compound & symmetry & system & method & result \\
\hline
trigonal Ti$_{3}$Se$_{4}$Te$_{2}$ & P$\bar{3}$m1 & keeping the Ti$_{3}$S$_{4}$Te$_{2}$ lattice & PBE+D3(BJ) & density of states within about 0.2 eV of the Fermi level 0.435 states/eV per atom \\
hexagonal ordered W$_{0.5}$Mo$_{0.5}$Te$_{2}$ & P$\bar{6}$m2 & -1.5% isotropic strain within the (0001) plane & optB88-vdW & hole mass (harmonic mean over directions) 0.604 m_e \\